We ran r²SCAN+rVV10 on rhombohedral Sr5Pt2Ag2Sb4Cl2 (R-3m) and found that its compression modulus is 54 GPa.

When trigonal Cs4Sc3O6 (P-31m) is calculated with r²SCAN, the V/N is 24.8 A^3/atom.